MgY3Ag4 in P4/mmm, Sc substituting for Y (site 3 of 3), 1 in 12 by HSE06 hybrid DFT => average DOS within approximately ±0.4 eV of the Fermi level 0.595 states/eV per atom
Bi<sub>8</sub>Ag<sub>3</sub>Ca<sub>4</sub> in P-4m2, #115, neutral Ca vacancy defect (VCa) (11-fold site), 30-atom supercell by DFT (PBEsol) => average DOS within approximately ±0.4 eV of the Fermi level 0.514 states/eV per atom
Bi<sub>2</sub>YLa<sub>3</sub>Sb<sub>2</sub> in Cmmm, #65 by MVS => average DOS within approximately ±0.4 eV of the Fermi level 0.084 states/eV per atom
CdPt<sub>5</sub>Si in P4/mmm, #123 by HSEsol => average DOS within approximately ±0.4 eV of the Fermi level 0.480 states/eV per atom